{"compound": "SiO₂ (amorphous, low density)", "system": "reaction Si-O + HCl → Si-Cl + H-O of one molecule with one Si-O bond, at the top of the reaction barrier for one typical 1.62 Å bond, first shell of attacked Si: 4 O, of departing O: 2 Si, starting angle at O 129°", "method": "r2SCAN+rVV10", "remark": "the glass is a bond-switching model", "Bader atomic charge Q of the attacked silicon centre [e]": 3.21, "net Bader charge on the departing O [e]": -1.53, "Bader charge of the molecule-derived Cl [e]": -0.73, "Bader charge on the transferred H atom [e]": 0.67}
{"compound": "amorphous Si₄₂C₁₀O₆₄ cell representing H-free SiOC with 9 at.% C", "system": "reaction Si-C + H2S → Si-SH + H-C of one molecule with one Si-C bond, at one 1.97 Å bond picked for a low product, with the attacked Si bonded to 3 O and 1 C, and the leaving C to 4 Si at angles of 100°, 110° and 111° to the bond, at the transition state", "method": "r2SCAN+rVV10", "remark": "the glass is a bond-switching model; the highest of 2 saddles", "Bader atomic charge Q of the attacked silicon centre [e]": 3.02, "net Bader charge on the departing C [e]": -2.64, "Bader charge of the molecule-derived S [e]": -0.52, "Bader charge on the transferred H atom [e]": 0.53}